DFT results

compound; case; functional; result
first transition state in the aqueous cleavage of the Si-O bond of Si(CF3)(OH)2-OSiH3 (a cluster model of a low-k film or a silane's monolayer) by HF2⁻; "3 further explicit waters, etchant at 1 mol/L, associative path; at this point: Si-F forms"; B3LYP-D4/C-PCM; "length of the Si–O bond to the leaving group 1.637 Å; imaginary-mode frequency ν_i (magnitude) 132 cm-1; r(Si–F, forming) 2.220 Å; entering group–reaction centre–leaving group angle 82 degrees"
fourth transition state in the aqueous cleavage of the Si-O bond of Si(C(CH3)3)(OH)2-OSiH3 (a cluster model of a low-k film or a silane's monolayer) by H3PO4; "3 further explicit waters, etchant at 1 mol/L, associative path; at this point: Si-O breaks"; B3LYP-D4/C-PCM; "length of the Si–O bond to the leaving group 2.238 Å; imaginary-mode frequency ν_i (magnitude) 80 cm-1"
second activated complex formed when an aqueous H2PO4⁻ ion cleaves the silicon–oxygen bond of the SiO2 model compound Si(OSiH3)(OH)F-OSiH3; "3 further explicit waters, etchant at 1 mol/L, associative path; at this point: Si-O breaks and H transfer"; B3LYP-D4/C-PCM; "length of the Si–O bond to the leaving group 1.926 Å; imaginary-mode frequency ν_i (magnitude) 324 cm-1"
the intermediate in the aqueous cleavage of the Si-O bond of Si(OH)2-O in the ring Si(OH)2O(SiH2O)4 (a cluster model of SiO2) by water (helped by NH3); "3 further explicit waters, etchant at 1 mol/L, associative path; at this point: adduct"; B3LYP-D4/C-PCM; length of the Si–O bond to the leaving group 1.812 Å